DFT results

compound, space group, case, theory, remark, result
NiBi₃, No. 62, "DFT-r2SCAN optimised structure, b_0 < a_0 < c_0", HSE06 + Boltzmann transport with a constant mean free path, "not checked against measurements; without dispersion, so weakly bound layers or chains may lie too far apart", "relative resistivity change in a transverse magnetic field (orbital effect, averaged over three axes, B times mean free path of 100 T nm) 3.5 %; relative resistivity change in a transverse magnetic field (orbital effect, averaged over three axes, B times mean free path of 1000 T nm) 77 %; longitudinal orbital magnetoresistance Δρ/ρ at Bℓ = 100 T nm, averaged over three axes 1.6 %; longitudinal orbital magnetoresistance Δρ/ρ at Bℓ = 1000 T nm, averaged over three axes 25 %"
gas-phase reaction BiH2(OMe) → BiH + MeOH, -, -, PBE0-D3(BJ), not checked against measurements; spin-orbit coupling is treated only roughly, "heat of reaction at 298 K (ΔH, negative if exothermic) 2.0 kJ/mol; ΔS_rxn at 298 K and 1 bar 135 J/(mol K)"
gas-phase dissociative ionization e⁻ + GaMe2(nPr) → GaMe2 + nPr⁺ (rearranged) + 2 e⁻, -, -, ωB97M-V//ωB97X-D3(BJ), not checked against measurements, thermochemical threshold at 0 K 10.14 eV
InGaZnO₄ in a low-density amorphous state at 4.75 g/cm³, -, "Ga atom (neighbours O at 1.81, 1.85, 1.89 and 1.91 Å; nearest metal In at 2.83 Å; 3.72 Å from the defect) at an O vacancy (charge +1; the missing O was bonded to 2 In and 1 Ga; nearest metals In at 1.8 Å, Ga at 2.0 Å, Zn at 3.0 Å, In at 3.1 Å and Ga at 3.4 Å)", HSE06 on r²SCAN geometries, a learned potential made the glass; this form is never the stable one in HSE06, s contribution to the local spin moment in the PAW sphere -0.001 electrons; α minus β p-electron population in the atom's PAW sphere -0.002 electrons; d component of the site-projected spin magnetisation (PAW sphere) -0.001 electrons
bare Si(001)-2×1 surface, -, "reaction GeH3CH3(g) → GeH2CH3* + H* (dissociative adsorption) at neighbouring atoms of two dimers in one row (bare Si and bare Si), surface supercell of 2.36 nm²", rev-vdW-DF2//r²SCAN+rVV10, r2SCAN+rVV10 missed its lab check on barriers, activation barrier relative to the adsorbed state 0.40 eV; TS energy vs. separated reactants -0.19 eV
isolated neutral Be–Al atom pair, -, "lowest state found, classical two-body scattering using the repulsive portion of V(R), COM collision energy", scalar-relativistic ωB97M-V, not checked against measurements, momentum-transfer cross section at 100 eV 1.55 Å²; momentum-transfer cross section at 300 eV 0.734 Å²; momentum-transfer cross section at 1000 eV 0.267 Å²; momentum-transfer cross section at 3000 eV 0.0832 Å²
gas-phase ion-pair formation e⁻ + APTES → CH3CH2OSi(CH2CH2CH2)(OCH2CH3)2⁺ (rearranged) + NH2⁻ + e⁻, -, parent molecule: (3-aminopropyl)triethoxysilane, ωB97M-V//ωB97X-D3(BJ), not checked against measurements, thermochemical threshold at 0 K 8.47 eV
"cleavage of hydrogen from surface-bound CH₂C, with CHC and H both staying adsorbed, on Al₃Ta(110) terminated by aluminum", -, -, harmonic transition-state theory on r²SCAN+rVV10//rev-vdW-DF2, the same calculation in rev-vdW-DF2 missed its lab check on barriers, "log10(k_1/s⁻¹), forward step, T = 200 °C 0.5; log10(k_1/s⁻¹), forward step, T = 300 °C 2.7; log10(k_1/s⁻¹), forward step, T = 400 °C 4.3; base-10 logarithm of the per-site reverse rate constant in s⁻¹ at 300 °C and unit coverages 8.7"
c-C(O)CH₂CHCHCHCHCH₂CH/Cu(111), -, -, rev-vdW-DF2, -, minimum adsorbate–surface O–Cu distance 2.09 Å; minimum adsorbate–surface C–Cu distance 2.19 Å; d_O–C of the adsorbed species 1.31 Å; length of the longest C-C bond within the adsorbed species 1.51 Å
HfSiO₄, No. 141, "silicon vacancy (V_Si), spin magnetic moments of 1 and 0 μB in charge states -3 and -4, respectively, metastable in charge state -3", HISS, "one charge is never the lowest (negative U); an unsure charge correction; the carrier changes its orbital on the way; from an extrapolated curve; such barriers missed their lab check, and real ones can be far lower", "classical activation energy for hole capture at charge -4, from the CC diagram 0.54 eV"
"vacancy-compensated Mg-doped Pca2₁ HfO₂, Mg on 3.12% of cation sites and vacancies on 1.56% of O sites", -, "biaxially strained (+3%) (111) film, one Hf₃₁MgO₆₃ special quasi-random supercell, monodomain state, direction 1 the long axis and direction 3 the polar axis, with P measured from fluorite", DFT (PBEsol), not checked against measurements, piezoelectric coefficient e31 -3.00 C/m²; piezoelectric coefficient e32 -1.90 C/m²; piezoelectric coefficient e15 -0.46 C/m²; piezoelectric coefficient e24 0.78 C/m²
"freestanding HfO₂ membrane with (011) faces and 8 cation layers, derived from the polar oIII polymorph (Pca2_1)", -, "polar along c, added OH⁻/H⁺ ion pairs at 2 per 37 Å² cell, anion on the positive face and cation on the negative", r²SCAN+rVV10, not checked against measurements; it may have no barrier to the lower form; only metastable, mean bond length in cation plane 7 from the P+ surface 2.119 Å; mean bond length in cation plane 8 from the P+ surface 2.074 Å